Calculated properties

CaMg2Zn2In2 (space group R-3m, no. 166) by r2SCAN meta-GGA -> interband part of Im ε(ω) at a photon energy of 3 eV 14, interband part of Im ε(ω) at a photon energy of 5 eV 3.7
YNiZn4 (space group P-6m2) by r2SCAN meta-GGA -> unscreened intraband plasma energy 4.74 eV, lowest unscreened intraband plasma energy over electric-field directions 4.36 eV, lowest plasmon energy 12.83 eV, LSPR quality factor −ε′/ε″ (λ = 633 nm) 0.20, solar absorptance at zero transmittance 38 %, T_lum (film thickness 10 nm) 31 %
Pt8Sn (space group I4/mmm, no. 139) by r2SCAN meta-GGA -> incompressibility 252 GPa
KGaSiO4 (space group P31c, no. 159) by r²SCAN shifted to the HSE06 gap -> direct absorption edge (α = 1 μm⁻¹) 6.86 eV, theoretical absorption threshold measured from the band-gap energy 1.01 eV, direct absorption edge (α = 10 μm⁻¹) 7.23 eV, optical absorption coefficient for vertical transitions at a wavelength of 589 nm 0.00 per μm, maximum theoretical PV efficiency for a 0.5-micrometer-thick absorber (direct absorption only) 0.0 %
C13H16ClNOS (space group P-1) by r²SCAN+rVV10 -> magnitude of the N quadrupole coupling constant 1.71 MHz, N NQR frequency ν_NQR (highest line) 1.29 MHz, electric field gradient (EFG) Vzz at sulfur nuclei 14.9 ×10²¹ V/m², sulfur electric field gradient (EFG) asymmetry parameter 0.12, magnitude of the S quadrupole coupling constant 24.9 MHz, S NQR frequency ν_NQR (highest line) 12.5 MHz
NbPd12Zn3 (space group P4/mmm, no. 123) by r2SCAN meta-GGA -> E_f -0.37 eV/atom
NbRhAs2 (space group Pnma, no. 62) by r2SCAN meta-GGA -> Drude plasma energy ħΩ_p 3.10 eV, RMS Fermi velocity 3.71 ×10⁵ m/s, ρλ 21.2 ×10⁻¹⁶ Ω m², minimum plasma energy ħω_p 2.50 eV, largest intraband plasma frequency 3.38 eV, resistivity scaling figure of merit ρλ for the best axis 17.9 ×10⁻¹⁶ Ω m²
K2BaCeS4 (space group Imma, no. 74) by r2SCAN meta-GGA -> r2SCAN band gap before spin-orbit correction 1.09 eV
Li2DyIO6 (space group R-3, no. 148) by r2SCAN meta-GGA -> electron effective mass 0.98 m_e
VCoNi (space group Cmcm, no. 63) by r2SCAN meta-GGA -> electric field gradient (EFG) Vzz at vanadium nuclei -1.15 ×10²¹ V/m², vanadium electric field gradient (EFG) asymmetry parameter 0.35, magnitude of the V quadrupole coupling constant 1.45 MHz, V NQR frequency ν_NQR (highest line) 0.306 MHz, electric field gradient (EFG) Vzz at cobalt nuclei 3.09 ×10²¹ V/m², cobalt electric field gradient (EFG) asymmetry parameter 0.45
W2CoPt8 (space group C2/m, no. 12) by r2SCAN meta-GGA -> E_f -0.20 eV/atom
NaSn(C2O4)F·H2O (space group P-1, no. 2) by r²SCAN+rVV10 shifted to the HSE06 gap -> index of refraction at 589 nm for light polarized almost perpendicular to the ac-plane 1.60, principal index of refraction at λ = 589 nm with vibration direction 16° from c 1.72, n(589 nm) at 32° from the a axis 1.87
Y8Ag2In (space group C2/m, no. 12) by r2SCAN meta-GGA -> average Bader volume of Y 23.0 Å^3, average Bader volume of Ag 42.5 Å^3, average Bader volume of In 49.4 Å^3
Ag2CoScF7 (space group Imma, no. 74) by r²SCAN+U -> Ag 4d electron count per atom (filled states) 10, mean energy of the filled silver 4d states measured from the valence band edge -1.24 eV, Co 3d electron count per atom (filled states) 7.1, mean energy of the filled cobalt 3d states measured from the valence band edge -2.16 eV, Sc 3d electron count per atom (filled states) 1.0, mean energy of the filled scandium 3d states measured from the valence band edge -5.12 eV
Na2Sc2ZrSe6 (space group C2/m) by r²SCAN+rVV10 -> electron DOS mass mde 1.8 m_e, conduction-band effective DOS at 300 K 5.8e+19 cm^-3, energy separation to the next conduction band 0.21 eV, hole effective mass 0.52 m_e, DOS effective mass m*_DOS (holes) 1.2 m_e, effective density of states at the valence band edge at 300 K 3.4e+19 cm^-3
C14H26N4 (space group P-1, no. 2) by r²SCAN+rVV10 -> average Bader volume of C 8.1 Å^3, average Bader volume of H 6.7 Å^3, average Bader volume of N 11.6 Å^3